Calculated properties

crystal  symmetry  theory  E_f [eV atom⁻¹]
KSnH3  P2_1/m  r²SCAN  -0.12